DFT results

At the B3PW91 level, wurtzite BeO (#186) shows a calculated smallest direct gap of 9.836 eV. Experiment gives it a band gap of 10.59 eV (wurtzite).